Simulation summary

an isolated pair of neutral B and N atoms, lowest electronic state found, relative to the separate atoms by scalar-relativistic MP2 (remark: not checked against measurements; less sure, as one determinant describes the pair poorly) => interaction energy (0.15 Å apart) 1517.0 eV, interaction energy (1.1 Å apart) -2.615 eV